Computed values

- hydroxylated m-HfO2(-111) with terminal and bridging OH coverages of 2.3 and 2.3 nm⁻², surface O atom (bonded to H and 2 Hf; 0.3 Å below the adsorbate-free surface's top heavy atom) beside the adsorbed product of the step O-H* + Ru(EtCp)2 → O-Ru(EtCp)* + EtCpH, 0.76 nm⁻² coverage: HSE06 ΔSCF on r2SCAN+rVV10 geometries (remark: its lab check passed, but had no case like this; the product may have lower forms) core-level O 1s binding energy (from the vacuum level of the adsorbate-free surface, calibrated to one measured line) 536.30 eV, core-level O 1s binding-energy shift (relative to the substrate's own line) 1.11 eV
- bare α-Al2O3(0001), surface O atom (bonded to 3 Al, and to Al of the adsorbate; level with the adsorbate-free surface's top heavy atom; one of 3 alike) beside reacted AlHMe2 (split into CH3Al (on O), H (on Al) and CH3 (on Al)), coverage 0.73 per nm²: HSE06 ΔSCF on r2SCAN+rVV10 geometries (remark: its lab check passed, but had no case like this; other products may be lower) core-level O 1s binding energy (from the vacuum level of the adsorbate-free surface, calibrated to one measured line) 536.05 eV, core-level O 1s binding-energy shift (relative to the substrate's own line) 0.82 eV
- amorphous SiO2 with 4.1 OH groups/nm², O atom (in a molecule with no bond to the surface; bonded to C; accepting 2 H bonds from O) of intact adsorbed benzaldehyde, 0.69 nm⁻² coverage: HSE06 ΔSCF on r2SCAN+rVV10 geometries (remark: its lab check passed, but had no case like this; one small patch, and a learned potential made the glass; the surface is metastable, as it has a lower form; at best metastable, as a reacted form is lower) core-level O 1s binding energy (from the vacuum level of the adsorbate-free surface, calibrated to one measured line) 537.99 eV, core-level O 1s binding-energy shift (relative to the substrate's own line) -0.18 eV